Formula & Space group & System & Theory & Remark & Result \\
\hline
diffusion of the pair of substitutional B and a vacancy on Si sites along the (103)[010] symmetric tilt grain boundary in C11b MoSi2 & - & - & PBEsol & not checked against measurements & segregation energy from the same defect in bulk MoSi2 (negative if bound) -2.03 eV \\
substrate-free HfO$_{2}$ film with a thickness of 6 cation layers, cut parallel to the (001) plane of the polar Pca21 crystal & - & P along c, 1×2 supercell, 2 × (OH⁻ on the P+ face, H⁺ on the P− face), 1 Ta_Hf and 1 N_O per 52 Å² cell, dopants in the surface cation layer of the P− face & one-shot HSE06 on r2SCAN+rVV10 orbitals and geometries & the same calculation in r2SCAN+rVV10 missed its lab check & segregation energy from the film's middle (negative if favorable) -1.101 eV per Ta \\
amorphous indium zinc oxide with an atomic In:Zn ratio of 1:5 & - & Zn atom (neighbours O at 1.96, 2.00 and 2.04 Å; H at 1.59 Å; nearest metal Zn at 2.72 Å; 1.59 Å from the defect) at an O vacancy with one H 3.5 Å away (charge -1; as H on metal; the missing O was bonded to 1 In and 3 Zn; the metals nearest to the vacant site are In at 1.6 Å, Zn at 1.9 Å, Zn at 2.6 Å, Zn at 2.6 Å and Zn at 3.0 Å) & r2SCAN ΔSCF & not checked against measurements; a learned potential made the glass; metals trap two of the electrons, and in HSE06 such forms are almost never as stable as charge +1; includes a lasting rearrangement of the glass; without the cell's charged background, about 0.2 eV higher per unit of positive charge & core-level Zn 2p binding-energy shift (relative to its element's mean in the defect-free film) 0.08 eV \\
bare Nb(110) & - & reaction AlMe3 → AlMe2* + Me* (dissociative adsorption), 1.23 nm² cell & r2SCAN+rVV10 & this method missed its lab check on barriers & activation barrier (from the adsorbed state) 0.10 eV; transition-state energy (relative to the separated reactants) -2.34 eV; reverse barrier 0.47 eV \\
SiH$_{2}$I$_{2}$* → SiH$_{2}$I* + I* step on Si-terminated NbSi$_{2}$(10$\bar{1}$2) at a CH$_{3}$ precoverage of 7.8 nm⁻² & - & 1.53 nm² surface supercell & RPBE//rev-vdW-DF2 & not checked against measurements; the surface itself rearranges; an adsorbed state may be short-lived; it may split as it lands; may include a further rebuilding of the surface & reaction energy (each species adsorbed separately) 0.19 eV \\
cristobalite-like germanium diselenide & I$\bar{4}$2d, #122 & interstitial W atom & G₀W₀@r2SCAN + r2SCAN+rVV10 relaxation energies & a lower state may be missing; spin-orbit coupling matters here, and is left out; less sure for a partly filled d or f shell; a charge may not be stable; not converged with the cell's size; not checked against measurements & transition level above valence band (0/-1) 1.94 eV; transition level above valence band (-3/-4) 2.50 eV \\
CuCl(110) facet & - & ligand transfer Cl* + Hhfac → hfac* + HCl, which hands hfac to a top Cu atom (originally bonded to 3 Cl), surface unit cell of 1.60 nm² & RPBE//r2SCAN+rVV10 & not checked against measurements; the product has a lower form; the whole slab distorted, so it may not be the real surface & reaction energy (from the separated reactants to the separated products) 1.60 eV \\
NiSi & Pnma & free-standing 1.28 nm thick (100) film, 20 atomic layers, both faces Si-terminated and cut 0.87 Å above the next Ni layer, with 5.4 H atoms/nm² adsorbed in an ordered layer on the top face & PBEsol on rescaled r2SCAN geometries & - & density of states at the Fermi level (per atom of the conductor) 0.284 states/(eV atom) \\
zircon-type ZrSiO$_{4}$ & - & Y substitutional on Zr next to a La substitutional on Zr, charge 0, spin 1, about C1 symmetry, nucleus: O with 1 Si at 1.65 Å and 2 Zr at 2.12 to 2.89 Å, with the most spin & r2SCAN on HSE06 geometries & the defect's images may have set the spin's place & quadrupole coupling eQVzz/h of ¹⁷O -7.99 MHz; net spin on the atom (in its Voronoi cell) 0.506 electrons \\
gas-phase protolysis Sc(Me-amd)Cp2 + N2H4 → Sc(NH2NH)Cp2 + HMe-amd & - & HMe-amd: N,N'-dimethylacetamidine, Me-amd: N,N'-dimethylacetamidinate & ωB97M-V//ωB97X-D3(BJ) & this method missed its lab check on activation energies; the saddle lies below the separated products & activation enthalpy at 298 K (from separated reactants, singlet path) -10.9 kJ/mol \\
aluminum-doped CdTe (F-43m) with a dopant concentration of 9.0×10²⁰ atoms/cm³ (6.25% of the cadmium replaced) & - & periodically repeated neutral impurity, at the pure host's r2SCAN+rVV10 lattice constants, SOC not included & TASK on r2SCAN geometries & the same calculation in HSE06 missed its lab check; the sampled k-points may miss some valleys & rise of the absorption edge (undoped host with as many electrons in jellium) 1.104 eV; optical effective mass (undoped host with as many electrons in jellium) 0.416 m_e; unscreened plasma energy (undoped host with as many electrons in jellium) 1.73 eV \\
Ga dangling bond back-bonded to three N atoms near the interface of SiO$_{2}$ on the polar faces of Al$_{0.25}$Ga$_{0.75}$N & - & 0.6 Å into the Al0.25Ga0.75N from interface 1, the metal face, (0001), of Al0.25Ga0.75N against SiO2, total charge 0, reaction: among the atoms of Ga• + H2S, a step that breaks Ga-O and S-H and forms Al-S, Ga-O and O-H & HSE06 & one path at one site in one model; not checked against measurements & energy of the initial state relative to the neutral dangling bond alone and H2S in the gas -0.11 eV; energy of the final state relative to the neutral dangling bond alone and H2S in the gas -0.30 eV \\